Simulation summary

hafnium digermanide (C2/c), Si substituting for Ge (Si_Ge) (8-fold site), 1 out of 20
functional: HSE
energy of substitution: -0.1 eV

MgMnZn4Se6 (P-6)
functional: r²SCAN
remark: doubtful: the cell and its end members may not have kept one structure
excess enthalpy over a mechanical mixture of P-62m MgMn5Se6 and P-62m MgZn5Se6: 5.848 meV atom⁻¹

In4S3Se2Te (Cm)
functional: r²SCAN+D3(BJ)
cell length a: 6.958 Å
unit-cell edge length b: 3.906 Å
cell length c: 18.91 Å

In2GaP3 (Pmn2_1), neutral Ga vacancy (V_Ga), supercell size: 24 atoms, reference: pure elements
functional: GGA-PBEsol
ΔE_f: 3.4 eV

Cd5HgS4Te2 (P1), neutral Te vacancy (V_Te) (next to 3 Cd and 1 Hg), 24 atoms per supercell
functional: HSE
calculated largest energy gap near the Fermi level: 1.590 eV
calculated energy separation between the highest filled and lowest empty states: 1.590 eV

Nb2VMo (F-43m), Hf substituting for V, 1 in 8
functional: DFT-LDA
DOS within ~0.4 eV of E_F: 1.242 states/eV per atom

HgZn3STe3 (P3m1), (11-20) surface, 6.4 Å film
functional: SevenNet-0 (machine-learned potential)
surface energy σ: 0.1 J/m2

ilmenite cadmium metastannate
functional: GAM
calculated largest energy gap near the Fermi level: 1.098 eV
calculated energy separation between the highest filled and lowest empty states: 1.098 eV
expt.: band gap 3.07 eV (ilmenite)

PtNi2Cu3 (Cm), (010) facet, 3.9 Å thick film
functional: vdW-DF-C09
DOS within ~0.2 eV of E_F: 1.004 states/eV per atom
max. atomic spin moment m_s: 0.690 Bohr magnetons

MgCr4S8 (R-3m)
functional: WC
DOS within ~0.4 eV of E_F: 0.511 states/eV per atom
spin polarisation near the Fermi level: 86.70 %
max. atomic spin moment m_s: 2.717 Bohr magnetons

SrCuGa2Al (I-4m2), (100) surface, 8.4 Å film
functional: HSE
electron work function: 3.7 eV

Y2CSe (P6_3/mmc)
functional: HSE
calculated largest energy gap near the Fermi level: 0.504 eV
calculated energy separation between the highest filled and lowest empty states: 0.504 eV

Hf2TiSiO8 (I-4m2), Bi substituting for Ti (Bi_Ti), 1 out of 4
functional: AM05
remark: doubtful: it includes the strain energy of another functional's geometry
energy of substitution: 8.0 eV

InGaPAs (Pmm2), (010) facet, 10.2 Å thick film
functional: optPBE-vdW
E_vac − E_VBM: 5.0 eV

Hf2Sn2S5Se3 (Pm)
functional: HSE06+D3(BJ)
enthalpy of formation: -1.1 eV per atom

Cd2SeTe (Cm), (010) facet, 4.5 Å thick film
functional: HISS
calculated smallest direct gap: 3.284 eV

In2TiO5 (Cmcm), neutral In vacancy, 48-atom cell
functional: HSEsol
calculated largest energy gap near the Fermi level: 2.096 eV
calculated energy separation between the highest filled and lowest empty states: 2.096 eV
total magnetization of the cell: 3 Bohr magnetons
max. atomic spin moment m_s: 0.726 Bohr magnetons

MgFe6Ge6 (P6/mmm), neutral Ge vacancy (site 2 of 3), 39-atom cell, from the pure elements
functional: DFT-LDA
remark: doubtful: it includes the strain energy of another functional's geometry
ΔE_f: 2.3 eV

Cu2ZnAl2 (P2/c)
functional: optB86b-vdW
DOS within ~0.4 eV of E_F: 0.234 states/eV per atom

BaAuGe (P6_3/mmc), Rb substituting for Ba (Rb_Ba), 25% Rb doping
functional: HSE
DOS within ~0.4 eV of E_F: 0.632 states/eV per atom

La3Ag2NiGaSn2 (Amm2)
functional: r²SCAN
volumetric mass density: 7.663 g cm⁻³
average nearest-neighbor distance ⟨d_NN⟩: 2.900 Å
cell length a: 4.191 Å
unit-cell edge length b: 13.47 Å
cell length c: 7.663 Å
mean Sn–neighbor distance (12 nearest neighbors): 3.225 Å

Rh3Ni (Pmmm), (110) facet, 6.5 Å thick film
functional: DFT-LDA
DOS within ~0.2 eV of E_F: 1.922 states/eV per atom

Sr4GeTeI2 (P2/m)
functional: r²SCAN
cell length a: 8.304 Å
unit-cell edge length b: 4.744 Å
cell length c: 8.370 Å

TiNb3Mo4 (Pmmm)
functional: GGA-PBEsol
DOS within ~0.4 eV of E_F: 0.922 states/eV per atom